DFT results

formula, space group, theory, result
Ti8Si2Sb, C2/m, r2SCAN, density of states at the Fermi level 0.62 per eV per atom
ScMg6Ag, P-6m2, r2SCAN, imaginary part of the interband dielectric function at 0.5 eV 199; imaginary part of the interband dielectric function at 0.75 eV 87; imaginary part of the interband dielectric function at 1 eV 52; imaginary part of the interband dielectric function at 1.25 eV 32; imaginary part of the interband dielectric function at 1.5 eV 27; imaginary part of the interband dielectric function at 2 eV 17
Ni6AlSi, P4/mmm, r2SCAN, C11 320 GPa; C12 171 GPa; C13 170 GPa; C33 320 GPa; C44 148 GPa; C66 147 GPa
NbRh6Zn5, Cmmm, r2SCAN, minimum rhodium–zinc bond distance d_min 2.59 Å; minimum niobium–rhodium bond distance d_min 2.61 Å
Ca2Ni4RuGe3, P-4m2, r2SCAN, EFG tensor eigenvalue V_zz for Ca -0.73 ×10²¹ V/m²; EFG asymmetry parameter η at the Ca site 0.26; abs(C_Q) for Ca 0.723 MHz; highest zero-field quadrupole resonance frequency of the Ca nuclei 0.154 MHz; EFG tensor eigenvalue V_zz for Ru -2.10 ×10²¹ V/m²; EFG asymmetry parameter η at the Ru site 0.00
Mg3Ag2Ga4Al2, P-3m1, r2SCAN, density of states at the Fermi level 0.21 per eV per atom
Hf5Ru6Zn, Immm, r2SCAN, calculated SOC-corrected band gap 0.00 eV
C15 NpFe2, Fd-3m, r2SCAN, EFG tensor eigenvalue V_zz for Np 0.00 ×10²¹ V/m²; EFG tensor eigenvalue V_zz for Fe -6.55 ×10²¹ V/m²; EFG asymmetry parameter η at the Fe site 0.00
Cm2Ta2O7Cl2, C2/m, r²SCAN shifted to the HSE06 gap, n(589 nm) nearly ⊥ ab 2.13; RI at 589 nm (vibration direction 3° from a) 2.15; real part of the refractive index for E ∥ b at 589 nm 2.17
Ti5Ga2Te2, Cmce, r2SCAN, EFG tensor eigenvalue V_zz for Ga 2.84 ×10²¹ V/m²; EFG asymmetry parameter η at the Ga site 0.22; abs(C_Q) for Ga 11.7 MHz; highest zero-field quadrupole resonance frequency of the Ga nuclei 5.92 MHz; EFG tensor eigenvalue V_zz for Te -3.31 ×10²¹ V/m²; EFG asymmetry parameter η at the Te site 0.55
BaCuAl, Pnma, r2SCAN, minimum copper–aluminum bond distance d_min 2.43 Å; minimum barium–copper bond distance d_min 3.29 Å
AgCrZrS4, Cm, r2SCAN, EFG tensor eigenvalue V_zz for Ag -4.12 ×10²¹ V/m²; EFG asymmetry parameter η at the Ag site 0.16; EFG tensor eigenvalue V_zz for Cr 1.21 ×10²¹ V/m²; EFG asymmetry parameter η at the Cr site 0.51; abs(C_Q) for Cr 4.38 MHz; highest zero-field quadrupole resonance frequency of the Cr nuclei 2.28 MHz
C14H18CuMo4N10O13, P-1, r²SCAN+rVV10, band gap pressure coefficient -72.4 meV/GPa; calculated bandgap volume deformation potential α_V 2.11 eV; calculated logarithmic volume derivative of the minimum direct bandgap 2.18 eV; bulk modulus of elasticity 29.1 GPa
MgNiAl9, P63/mmc, r2SCAN, unscreened intraband plasma energy 5.37 eV; smallest eigenvalue of the unscreened plasma frequency tensor 5.21 eV; lowest-energy plasmon 15.53 eV; Q_LSP (−ε′/ε″) at 633 nm 0.46; percentage of solar radiation absorbed by an opaque slab 25 %; daylight transmittance of a 10 nm film 10 %
SrPd3Cu2, P6/mmm, r2SCAN, real part of the dielectric constant at a wavelength of 633 nm -5.0; imaginary part of the dielectric function at 633 nm 22
HfZrAl4, F-43m, r2SCAN, E_f -0.6 eV atom⁻¹